First-principles data

r²SCAN+rVV10 predicts that bis(1-dimethylamino-2-methyl-2-propoxo)tin adsorbed on α-cristobalite SiO2(101) with 4.9 single silanols per nm² (coverage 0.61 per nm², intact) (remark: partly dissociated, with a bond stretched by over 18%) has a deformation energy of the surface of 0.48 eV, an adsorbate deformation energy of 0.60 eV, an adsorbate-slab interaction energy, excluding deformation energies of -2.49 eV and a nonlocal vdW term of the adsorption energy of -0.66 eV.
r²SCAN+rVV10 gives SiF₄ on clean monoclinic HfO₂(-111) (coverage 0.76 per nm², intact) (remark: at best metastable, as a reacted form is lower in r2SCAN+rVV10) a deformation energy of the surface of 1.34 eV, an adsorbate deformation energy of 3.81 eV, an adsorbate-slab interaction energy, excluding deformation energies of -7.22 eV, a nonlocal vdW term of the adsorption energy of -0.36 eV, an adsorption-induced change in zero-point energy of 0.03 eV and a largest harmonic wavenumber of the adsorbed species of 1000 cm^-1.
r²SCAN+rVV10 predicts that adsorbed AsH₃ on Si(111):CH₃ with every surface Si site bearing one CH₃ (coverage 0.87 per nm², intact) has a deformation energy of the surface of 0.00 eV, an adsorbate deformation energy of 0.00 eV, an adsorbate-slab interaction energy, excluding deformation energies of -0.15 eV, a nonlocal vdW term of the adsorption energy of -0.10 eV, an adsorption-induced change in zero-point energy of 0.02 eV and a largest harmonic wavenumber of the adsorbed species of 2197 cm^-1.
r²SCAN+rVV10 predicts that NH₃ adsorption complex on hydroxylated α-Al₂O₃(1-102) (4.1 terminal OH/nm², 4.1 bridging OH/nm²) (coverage 0.82 per nm², intact) has a deformation energy of the surface of 0.52 eV, an adsorbate deformation energy of 0.03 eV, an adsorbate-slab interaction energy, excluding deformation energies of -2.54 eV, a nonlocal vdW term of the adsorption energy of -0.17 eV, an adsorption-induced change in zero-point energy of 0.16 eV and a largest harmonic wavenumber of the adsorbed species of 3533 cm^-1.